Simulation summary

[PBEsol] hydroxylated α-cristobalite SiO₂(101) (single silanols, 4.9 OH/nm²), band of the Si-O stretch of OH bonded to Si (the lower in wavenumber of 2 such; one mode per cell) at the reacting site after the step O-H* + Mo(NtBu)2(NMe2)2 → O-Mo(NtBu)2(NMe2)* + HNMe2, cell covering 1.6 square nanometres (remark: the product may have lower forms): average bond length for the stretching mode = 1.643 Å